DFT results

1. As<sub>4</sub>Nb<sub>3</sub>P<sub>4</sub>Ta in Cm, No. 8: DFT-LDA (remark: doubtful: it includes the strain energy of another functional's geometry) excess enthalpy over a mechanical mixture of Cm NbAsP and Cm TaAsP -4.055 meV/atom